Computed values

Formula  Symmetry  Method  Remark  Result
Sc$_{2}$GeAs  Cmcm  r2SCAN  metallic, and in good metals electrons carry most of the heat  electronic thermal conductivity by Wiedemann Franz at 300 K 21 W/(m K); bulk over shear modulus 1.57; longitudinal sound speed 5.85 km/s; transverse sound speed 3.43 km/s; mean sound speed 3.80 km/s; Debye temperature 417 K; minimum lattice thermal conductivity 0.96 W/(m K)
C$_{9}$H$_{6}$BrClS  P2$_{1}$/c  r²SCAN + SOC  -  valence spin splitting 0.00 meV; valence spin splitting coefficient α 0.00 eV Å; conduction spin splitting 0.00 meV; conduction spin splitting coefficient α 0.00 eV Å
K$_{3}$TaI$_{2}$Cl$_{6}$  C2/m  r²SCAN+rVV10  -  mean Bader charge (K) 0.86 e; mean Bader charge (Ta) 2.62 e; mean Bader charge (I) -0.79 e; mean Bader charge (Cl) -0.60 e
Zr4ZnGeC2  P-6m2  r2SCAN  -  mean Bader basin volume (Zr) 14.0 Å³; mean Bader basin volume (Zn) 24.8 Å³; mean Bader basin volume (Ge) 24.5 Å³; mean Bader basin volume (C) 14.7 Å³
Zr$_{5}$CSb$_{3}$  P6$_{3}$/mcm  r2SCAN  -  nearest neighbours (Zr–C) 2.36 Å; nearest neighbours (Zr–Zr) 2.94 Å; nearest neighbours (Zr–Sb) 2.95 Å
BaCuScS3  Cmcm  r2SCAN  -  bulk over shear modulus 1.66; longitudinal sound speed 5.14 km/s; transverse sound speed 2.97 km/s; mean sound speed 3.30 km/s; Debye temperature 354 K; minimum lattice thermal conductivity 0.80 W/(m K)
Rb$_{2}$Zn(SeO$_{3}$)$_{2}$  R$\bar{3}$m  r2SCAN  -  distance to the next valence band 0.03 eV
silver palladium fluoride AgPd$_{2}$F$_{11}$  Ibam  r²SCAN+rVV10 shifted to the HSE06 gap  -  refractive index at 589 nm (along a) 1.96; refractive index at 589 nm (along b) 1.72; refractive index at 589 nm (along c) 0.30
SnSeS  P6$_{3}$mc  r²SCAN+rVV10  -  mean Bader charge (Sn) 1.53 e; mean Bader charge (Se) -0.68 e; mean Bader charge (S) -0.85 e
barium calcium manganese oxide Ba$_{7}$Ca$_{2}$Mn$_{5}$O$_{20}$  R$\bar{3}$m  r²SCAN+U  -  net magnetic moment 0.00 μB/atom
Ca3Cu11  Immm  r2SCAN  -  volume 16.4 Å³/atom
C$_{26}$H$_{22}$N$_{4}$O$_{10}$Zn$_{2}$  P$\bar{1}$  r²SCAN+rVV10  -  hole mass (at 5° from b) 4.7 m_e; hole mass (at 11° from a) 23 m_e
ordered Hf$_{0.5}$Zr$_{0.5}$Pt$_{2}$Zn  P4/mmm  r2SCAN  -  states at Fermi level with spin-orbit coupling 0.06 per eV per atom; cohesive energy with spin-orbit coupling 5.34 eV/atom
intermetallic La$_{2}$Sc$_{3}$Pt$_{4}$  P2$_{1}$/c  r2SCAN  -  calculated band gap 0.00 eV
W2CuYO8  P2/c, No. 13  r2SCAN  -  elastic constant (C44) 27.7 GPa; elastic constant (C55) 38.0 GPa; elastic constant (C66) 54.5 GPa; elastic constant (C15) -9.8 GPa; elastic constant (C25) 31.3 GPa; elastic constant (C35) -3.7 GPa
intermetallic HfTiNb  C2/m  r2SCAN  -  colour CIELAB (L*) 78; colour CIELAB (a*) 2; colour CIELAB (b*) 3; colour CIELAB (C*) 3